1. amorphous Ga-Zn oxide (Ga:Zn = 1:5), interstitial H (charge -1): r2SCAN meta-GGA (remark: not checked against measurements; a learned potential made the glass; with the core hole its sign may differ; some sites include a lasting rearrangement of the glass; most sites probably have a lower form) 1σ scatter in the initial-state O 1s XPS binding-energy shift among 27 sites, each averaged over the O within 4 Å of the defect, relative to the same atoms without it 0.09 eV
2. amorphous indium gallium zinc oxide with an atomic ratio of In:Ga:Zn = 1:4:1, interstitial H (charge +1): r2SCAN meta-GGA (remark: not checked against measurements; a learned potential made the glass; with the core hole its sign may differ; some sites include a lasting rearrangement of the glass) 1σ of the initial-state O 1s ΔBE across 32 sites (mean over non-OH O within 4 Å of the defect, vs. the same atoms without the defect) 0.06 eV
3. low-density non-crystalline InGaZnO4 (mass density 5.24 g/cm³), interstitial H (charge -1): r2SCAN meta-GGA (remark: not checked against measurements; a learned potential made the glass; with the core hole its sign may differ; some sites aren't minima in HSE06; some sites include a lasting rearrangement of the glass; most sites probably have a lower form) 1σ scatter in the initial-state O 1s XPS binding-energy shift among 32 sites, each averaged over the O within 4 Å of the defect, relative to the same atoms without it 0.11 eV
4. amorphous In-Ga oxide (In:Ga = 1:5), O vacancy (charge +2): r2SCAN meta-GGA (remark: not checked against measurements; a learned potential made the glass; with the core hole its sign may differ; some sites aren't minima in HSE06; most sites include a lasting rearrangement of the glass) 1σ scatter in the initial-state O 1s XPS binding-energy shift among 38 sites, each averaged over the O within 4 Å of the defect, relative to the same atoms without it 0.20 eV